Simulation summary

According to HSE06 on r2SCAN geometries, an O atom (bonded to 4 In; 3.88 Å from the defect) at an O vacancy (charge 0; the missing O was bonded to 2 In and 1 Ga; nearest metals In at 1.6 Å, Ga at 1.7 Å, In at 2.6 Å, In at 3.3 Å and In at 3.6 Å) in a-In-Ga-O (cation ratio In:Ga = 2:1) (remark: such values missed their lab check; a learned potential made the glass) has a quadrupole coupling C_Q of ¹⁷O of 3.67 MHz.
At the HSE06 on r2SCAN geometries level, an O atom (bonded to 1 In and 2 Ga at 1.86 to 2.13 Å) in a-In-Ga-O (cation ratio In:Ga = 1:5) (pristine, quenched model 3) (remark: such values missed their lab check; a learned potential made the glass) shows a quadrupole coupling C_Q of ¹⁷O of 6.13 MHz.
At the r2SCAN level, an O atom (bonded to 1 In and 2 Ga; to 1 In and 3 Ga without the defect; 2.11 Å from the defect) at an O vacancy (charge 0; the missing O was bonded to 3 Ga; nearest metals Ga at 1.6 Å, Ga at 2.0 Å, Ga at 2.1 Å, In at 3.3 Å and Ga at 3.4 Å) in amorphous In-Ga oxide (In:Ga = 1:2) (remark: such values missed their lab check; a learned potential made the glass; includes a lasting rearrangement of the glass) shows a quadrupole coupling C_Q of ¹⁷O of 2.57 MHz and a field-gradient asymmetry η of 0.55.
At the r2SCAN level, an O atom (bonded to 4 Zn; 3.72 Å from the defect) at interstitial H (charge -1; as a hydroxyl; nearest metals Zn at 2.5 Å, Zn at 2.5 Å, Zn at 2.8 Å, Zn at 2.9 Å and Ga at 3.0 Å) in amorphous Ga-Zn oxide (Ga:Zn = 1:5) (remark: such values missed their lab check; a learned potential made the glass; metals trap two of the electrons, and in HSE06 such forms are almost never as stable as charge +1; includes a lasting rearrangement of the glass) shows a quadrupole coupling C_Q of ¹⁷O of -1.14 MHz and a field-gradient asymmetry η of 0.85.
At the LAK on r2SCAN geometries level, an O atom (bonded to 3 In and 1 Zn; 3.69 Å from the defect) at an O vacancy (charge +2; the missing O was bonded to 4 In; nearest metals In at 2.4 Å, In at 2.4 Å, In at 2.5 Å, In at 2.6 Å and Zn at 3.7 Å) in a-In-Zn-O (cation ratio In:Zn = 5:1) (remark: such values missed their lab check; a learned potential made the glass) shows a quadrupole coupling C_Q of ¹⁷O of 3.03 MHz.
At the LAK on r2SCAN geometries level, an O atom (neighbours Ga at 1.85 Å (which has 4 O), Zn at 1.93 Å (4 O), Zn at 2.09 Å (3 O), Zn at 2.13 Å (3 O); 3.22 Å from the defect) at an O vacancy (charge 0; the missing O was bonded to 1 Ga and 3 Zn; nearest metals Zn at 1.5 Å, Zn at 1.6 Å, Zn at 1.9 Å, Ga at 1.9 Å and Zn at 3.7 Å) in a-Ga-Zn-O (cation ratio Ga:Zn = 1:1) (remark: such values missed their lab check; a learned potential made the glass) shows a quadrupole coupling C_Q of ¹⁷O of 1.92 MHz and a field-gradient asymmetry η of 0.81.
According to HSE06 on r2SCAN geometries, an O atom (bonded to 3 Ga; 3.27 Å from the defect) at interstitial H (charge +1; as a hydroxyl; nearest metals Ga at 2.4 Å, Zn at 2.5 Å, Zn at 2.6 Å, Ga at 2.7 Å and Ga at 3.0 Å) in amorphous Ga-Zn oxide (Ga:Zn = 2:1) (remark: such values missed their lab check; a learned potential made the glass; includes a lasting rearrangement of the glass) has a quadrupole coupling C_Q of ¹⁷O of 5.84 MHz.
According to LAK on r2SCAN geometries, an O atom (bonded to 3 Ga; 3.62 Å from the defect) at interstitial H (charge +1; as a hydroxyl; nearest metals Ga at 2.4 Å, Zn at 2.6 Å, Ga at 2.6 Å, Zn at 3.1 Å and Ga at 3.1 Å) in a-Ga-Zn-O (cation ratio Ga:Zn = 5:1) (remark: such values missed their lab check; a learned potential made the glass; includes a lasting rearrangement of the glass) has a quadrupole coupling C_Q of ¹⁷O of 5.99 MHz.
At the HSE06 on r2SCAN geometries level, an O atom (bonded to 1 In, 1 Ga and 2 Zn; 3.43 Å from the defect) at interstitial H (charge +1; as a hydroxyl; nearest metals Ga at 2.4 Å, In at 2.6 Å, Zn at 2.7 Å, Ga at 2.9 Å and Zn at 3.4 Å) in InGaZnO4 (amorphous, low density, 5.24 g/cm³) (remark: such values missed their lab check; a learned potential made the glass) shows a quadrupole coupling C_Q of ¹⁷O of -3.51 MHz.
At the HSE06 on r2SCAN geometries level, an O atom (bonded to 1 In, 1 Ga and 1 Zn; 2.59 Å from the defect) at interstitial H (charge -1; as a hydroxyl; nearest metals Ga at 2.4 Å, In at 2.8 Å, Zn at 2.9 Å, Zn at 3.0 Å and Ga at 3.6 Å) in amorphous In-Ga-Zn-O (In:Ga:Zn = 3:2:1) (remark: such values missed their lab check; a learned potential made the glass; it may ionize in a larger cell; metals trap two of the electrons, and in HSE06 such forms are almost never as stable as charge +1; includes a lasting rearrangement of the glass) shows a quadrupole coupling C_Q of ¹⁷O of 4.77 MHz.
At the LAK on r2SCAN geometries level, an O atom (bonded to 2 In and 2 Zn; 2.73 Å from the defect) at interstitial H (charge -1; as H on metal; nearest metals In at 1.8 Å, Ga at 2.2 Å, Ga at 2.5 Å, Ga at 2.7 Å and In at 2.8 Å) in amorphous In-Ga-Zn oxide (In:Ga:Zn = 1:4:1) (remark: such values missed their lab check; a learned potential made the glass; usually not the lowest form at this charge; includes a lasting rearrangement of the glass) shows a quadrupole coupling C_Q of ¹⁷O of 1.95 MHz.
At the r2SCAN level, an O atom (bonded to 3 In and 1 Zn at 2.09 to 2.33 Å) in a-In-Zn-O (cation ratio In:Zn = 2:1) (pristine, quenched model 8) (remark: such values missed their lab check; a learned potential made the glass) shows a quadrupole coupling C_Q of ¹⁷O of -3.14 MHz and a field-gradient asymmetry η of 0.86.
According to LAK on r2SCAN geometries, an O atom (bonded to 2 In and 1 Ga; 2.90 Å from the defect) at interstitial H (charge +1; as a hydroxyl; nearest metals Ga at 2.3 Å, Ga at 2.4 Å, Ga at 2.7 Å, Ga at 2.8 Å and In at 2.9 Å) in a-In-Ga-O (cation ratio In:Ga = 1:1) (remark: such values missed their lab check; a learned potential made the glass) has a quadrupole coupling C_Q of ¹⁷O of 4.97 MHz.
At the r2SCAN level, an O atom (bonded to 2 In, 1 Ga and 1 Zn; 2.73 Å from the defect) at an O vacancy (charge 0; the missing O was bonded to 1 In and 2 Ga; nearest metals Ga at 1.5 Å, Ga at 1.6 Å, In at 2.3 Å, Zn at 2.9 Å and Zn at 2.9 Å) in amorphous In-Ga-Zn oxide (In:Ga:Zn = 1:2:1) (remark: such values missed their lab check; a learned potential made the glass) shows a quadrupole coupling C_Q of ¹⁷O of 2.50 MHz and a field-gradient asymmetry η of 0.58.
At the LAK on r2SCAN geometries level, an O atom (bonded to 4 In; 2.64 Å from the defect) at interstitial H (charge -1; as H on metal; nearest metals In at 1.7 Å, Ga at 2.4 Å, Ga at 2.9 Å, In at 2.9 Å and In at 3.2 Å) in amorphous In-Ga-Zn-O (In:Ga:Zn = 3:1:1) (remark: such values missed their lab check; a learned potential made the glass; usually not the lowest form at this charge) shows a quadrupole coupling C_Q of ¹⁷O of -2.71 MHz.
At the HSE06 on r2SCAN geometries level, an O atom (bonded to 1 In, 1 Ga and 1 Zn; 2.75 Å from the defect) at an O vacancy holding one H (charge -1; as H on metal; the missing O was bonded to 2 In, 1 Ga and 1 Zn; nearest metals Zn at 2.0 Å, In at 2.2 Å, In at 2.3 Å, Ga at 2.5 Å and Ga at 3.3 Å) in amorphous In-Ga-Zn-O (In:Ga:Zn = 4:1:1) (remark: such values missed their lab check; a learned potential made the glass; it may ionize in a larger cell; metals trap two of the electrons, and in HSE06 such forms are almost never as stable as charge +1) shows a quadrupole coupling C_Q of ¹⁷O of 6.09 MHz.
According to r2SCAN, an O atom (bonded to 1 In and 3 Zn; 3.13 Å from the defect) at interstitial H (charge -1; as H on metal; nearest metals Zn at 1.7 Å, Zn at 1.7 Å, Zn at 1.7 Å, Zn at 3.3 Å and Zn at 3.4 Å) in amorphous In-Zn oxide (In:Zn = 1:5) (remark: such values missed their lab check; a learned potential made the glass; usually not the lowest form at this charge) has a quadrupole coupling C_Q of ¹⁷O of 1.70 MHz and a field-gradient asymmetry η of 0.55.
According to HSE06 on r2SCAN geometries, an O atom (bonded to 4 In; 4.00 Å from the defect) at an O vacancy (charge +2; the missing O was bonded to 3 In and 1 Ga; nearest metals In at 1.9 Å, In at 2.2 Å, Ga at 2.4 Å, In at 2.6 Å and In at 3.3 Å) in a-In-Ga-O (cation ratio In:Ga = 3:1) (remark: such values missed their lab check; a learned potential made the glass; the sign means little, as η is near 1) has a quadrupole coupling C_Q of ¹⁷O of -2.49 MHz.
According to r2SCAN, an O atom (bonded to 1 Ga and 2 Zn; 2.42 Å from the defect) at interstitial H (charge +1; as a hydroxyl; nearest metals Zn at 2.4 Å, Zn at 2.5 Å, Zn at 2.6 Å, Zn at 3.2 Å and Zn at 3.2 Å) in a-Ga-Zn-O (cation ratio Ga:Zn = 1:2) (remark: such values missed their lab check; a learned potential made the glass) has a quadrupole coupling C_Q of ¹⁷O of -5.48 MHz and a field-gradient asymmetry η of 0.85.
At the r2SCAN level, an O atom (bonded to 3 Zn; 3.24 Å from the defect) at interstitial H (charge -1; as H on metal; nearest metals Zn at 1.6 Å, Zn at 1.7 Å, Zn at 3.2 Å, Zn at 3.2 Å and Zn at 3.2 Å) in a-In-Zn-O (cation ratio In:Zn = 1:2) (remark: such values missed their lab check; a learned potential made the glass; usually not the lowest form at this charge) shows a quadrupole coupling C_Q of ¹⁷O of 4.50 MHz and a field-gradient asymmetry η of 0.42.
At the r2SCAN level, an O atom (bonded to 3 Ga; to 2 Ga and 1 Zn without the defect; 3.79 Å from the defect) at an O vacancy holding two H (charge 0; as two H on metals; the missing O was bonded to 1 In and 2 Ga; nearest metals In at 1.9 Å, Ga at 2.0 Å, Ga at 2.5 Å, Ga at 3.2 Å and Ga at 3.6 Å) in amorphous In-Ga-Zn-O (In:Ga:Zn = 2:3:1) (remark: such values missed their lab check; a learned potential made the glass; includes a lasting rearrangement of the glass; the sign means little, as η is near 1) shows a quadrupole coupling C_Q of ¹⁷O of -3.78 MHz and a field-gradient asymmetry η of 0.97.
At the r2SCAN level, an O atom (bonded to 4 Ga; 2.53 Å from the defect) at an O vacancy (charge +2; the missing O was bonded to 3 Ga; nearest metals Ga at 1.4 Å, Ga at 2.0 Å, Ga at 2.3 Å, Ga at 2.7 Å and Ga at 3.3 Å) in amorphous Ga2O3 (a-Ga2O3) (remark: such values missed their lab check; a learned potential made the glass; the sign means little, as η is near 1) shows a quadrupole coupling C_Q of ¹⁷O of -3.63 MHz and a field-gradient asymmetry η of 0.98.
According to r2SCAN, an O atom (bonded to 1 In, 1 Ga and 1 Zn; 3.98 Å from the defect) at an O vacancy holding one H (charge -1; as H on metal; the missing O was bonded to 1 In, 1 Ga and 2 Zn; nearest metals In at 1.7 Å, Zn at 2.1 Å, Zn at 2.2 Å, Ga at 2.6 Å and Ga at 3.5 Å) in amorphous In-Ga-Zn-O (In:Ga:Zn = 1:1:2) (remark: such values missed their lab check; a learned potential made the glass; metals trap two of the electrons, and in HSE06 such forms are almost never as stable as charge +1) has a quadrupole coupling C_Q of ¹⁷O of 5.75 MHz and a field-gradient asymmetry η of 0.28.